Simulation summary

We ran LAK on r2SCAN geometries on an In atom (bonded to 6 O; 3.19 Å from the defect) at an O vacancy with one H 2.4 Å away (charge -1; as H on metal; the missing O was bonded to 2 Ga and 1 Zn; the metals nearest to the vacant site are Zn at 1.4 Å, Ga at 1.4 Å, Ga at 2.0 Å, Zn at 3.4 Å and Zn at 3.7 Å) in amorphous InGaZnO4 (cooled at 3 K/ps) (remark: such values missed their lab check, which had only other elements; a learned potential made the glass; it may ionize in a larger cell; metals trap two of the electrons, and in HSE06 such forms are almost never as stable as charge +1) and found that its quadrupole coupling C_Q of ¹¹⁵In is -125 MHz. When an In atom (bonded to 4 O; to 5 O without the defect; 2.71 Å from the defect) at an O vacancy (charge +2; the missing O was bonded to 2 In and 2 Ga; nearest metals Ga at 2.1 Å, In at 2.3 Å, Ga at 2.4 Å, In at 2.7 Å and Ga at 3.3 Å) in amorphous In-Ga-Zn oxide (In:Ga:Zn = 2:3:1) is calculated with LAK on r2SCAN geometries (remark: such values missed their lab check, which had only other elements; a learned potential made the glass), the quadrupole coupling C_Q of ¹¹⁵In is 225 MHz. When an In atom (bonded to 6 O; 3.68 Å from the defect) at interstitial H (charge -1; as H on metal; nearest metals Zn at 1.8 Å, In at 1.9 Å, Zn at 2.3 Å, Zn at 2.9 Å and In at 3.5 Å) in amorphous In-Zn oxide (In:Zn = 2:1) is calculated with r2SCAN (remark: such values missed their lab check, which had only other elements; a learned potential made the glass; usually not the lowest form at this charge), the quadrupole coupling C_Q of ¹¹⁵In is -69 MHz and the field-gradient asymmetry η is 0.38. We ran r2SCAN on an In atom (bonded to 6 O; 2.57 Å from the defect) at interstitial H (charge +1; as a hydroxyl; nearest metals Zn at 2.3 Å, Zn at 2.4 Å, Zn at 2.5 Å, In at 2.6 Å and Zn at 2.7 Å) in a-In-Zn-O (cation ratio In:Zn = 1:2) (remark: such values missed their lab check, which had only other elements; a learned potential made the glass; includes a lasting rearrangement of the glass) and found that its quadrupole coupling C_Q of ¹¹⁵In is -99 MHz and its field-gradient asymmetry η is 0.61.